DFT results

vdW-DF-cx predicts that a Sc dopant on a Zr site in YZrZn (Cmcm) (1-in-12 replacement) has a density of electronic states g(E) within roughly 0.4 eV on either side of the Fermi level of 0.886 states/eV per atom. DFT-LDA predicts that Ba2Au3Sn4As (P-4m2) has a density of electronic states g(E) within roughly 0.4 eV on either side of the Fermi level of 0.405 states/eV per atom. HSE06 hybrid DFT predicts that Zr8CN7 (P4/mmm) has a density of electronic states g(E) within roughly 0.4 eV on either side of the Fermi level of 0.258 states/eV per atom. r2SCAN meta-GGA gives Y3Pt12Sn (P4/mmm) a density of electronic states g(E) within roughly 0.4 eV on either side of the Fermi level of 0.572 states/eV per atom.